## O vacancy with added 2 F near the interface of orthorhombic Hf0.5Zr0.5O2(100) on amorphous SiO2, located 0.3 Å inside the orthorhombic Hf0.5Zr0.5O2 layer from interface 1
hybrid DFT (HSE06) results
remark: one site in one model; this method missed its lab check
isotropic O-17 hyperfine coupling of the atom with the most spin (charge state +1): -49.6 MHz

## O interstitial near the amorphous SiO2/amorphous InGaZnO4 interface, 0.4 Å into the amorphous InGaZnO4 from interface 2, bonded to 1 O + 1 Si at charge +1, bonded to 1 Si + 1 Zn at charge -2
hybrid DFT (HSE06) results
remark: one site in one model; this method missed its lab check
isotropic O-17 hyperfine coupling of the atom with the most spin (charge state +1): -52.7 MHz